Ta2NbRu intermetallic [Fm-3m] | r²SCAN | ε″ (interband, 0.5 eV) 62 | ε″ (interband, 0.75 eV) 66 | ε″ (interband, 1 eV) 61 | ε″ (interband, 1.25 eV) 54 | ε″ (interband, 1.5 eV) 41 | ε″ (interband, 2 eV) 27
Rh3Te4 [C2/m] | r²SCAN | ε″ (interband, 3 eV) 12 | ε″ (interband, 5 eV) 7.2
AuTi4N2S [P-6m2] | r²SCAN | ε″ (interband, 3 eV) 10 | ε″ (interband, 5 eV) 9.9
Mg4ZnGa intermetallic [R-3m] | r²SCAN | ε″ (interband, 0.5 eV) 73 | ε″ (interband, 0.75 eV) 54 | ε″ (interband, 1 eV) 24 | ε″ (interband, 1.25 eV) 11 | ε″ (interband, 1.5 eV) 5.3 | ε″ (interband, 2 eV) 3.8
TaMoC (tantalum molybdenum carbide) [P4/nmm] | r²SCAN | ε″ (interband, 0.5 eV) 39 | ε″ (interband, 0.75 eV) 21 | ε″ (interband, 1 eV) 25 | ε″ (interband, 1.25 eV) 22 | ε″ (interband, 1.5 eV) 22 | ε″ (interband, 2 eV) 25
BaAgAuSb2 (barium silver gold antimonide) [P4/nmm] | r2SCAN+rVV10 | ε″ (interband, 3 eV) 14 | ε″ (interband, 5 eV) 7.1
Rh2PdSn4 [C2/m] | r²SCAN | ε″ (interband, 3 eV) 16 | ε″ (interband, 5 eV) 8.5
Mg6PdGa2 intermetallic [P-62m] | r²SCAN | ε″ (interband, 0.5 eV) 94 | ε″ (interband, 0.75 eV) 83 | ε″ (interband, 1 eV) 57 | ε″ (interband, 1.25 eV) 36 | ε″ (interband, 1.5 eV) 39 | ε″ (interband, 2 eV) 23
Y2Rh5AgGe2 (yttrium rhodium silver germanide) [P4/mbm] | r²SCAN | ε″ (interband, 3 eV) 11 | ε″ (interband, 5 eV) 7.7
Sc3Rh intermetallic [Pnma] | r²SCAN | ε″ (interband, 3 eV) 14 | ε″ (interband, 5 eV) 6.1
Y3Au4Al2 [C2/m] | r²SCAN | ε″ (interband, 3 eV) 7.2 | ε″ (interband, 5 eV) 8.7
NpSiH [Cmcm] | r²SCAN | ε″ (interband, 3 eV) 14 | ε″ (interband, 5 eV) 8.2
TiNi6Ga [P4/mmm] | r²SCAN | ε″ (interband, 0.5 eV) 22 | ε″ (interband, 0.75 eV) 42 | ε″ (interband, 1 eV) 56 | ε″ (interband, 1.25 eV) 54 | ε″ (interband, 1.5 eV) 49 | ε″ (interband, 2 eV) 33
CaZnGa intermetallic [P6_3/mmc] | r²SCAN | ε″ (interband, 3 eV) 6.9 | ε″ (interband, 5 eV) 5.0
CaYSi4 (calcium yttrium silicide) [I-4m2] | r²SCAN | ε″ (interband, 3 eV) 13 | ε″ (interband, 5 eV) 7.9
CsMo3Se3 [P63/m] | r2SCAN+rVV10 | ε″ (interband, 3 eV) 13 | ε″ (interband, 5 eV) 9.5